formula, symmetry, case, method, result
Al6Cu2AgNi, "Cm, monoclinic", "(010) surface, 8.2 Å film", PET-OMat-S (machine-learned potential), surface formation energy 1.1 J m⁻²
Hf3Ti3Si4, Amm2, -, r2SCAN meta-GGA, heat of formation -0.8 eV atom⁻¹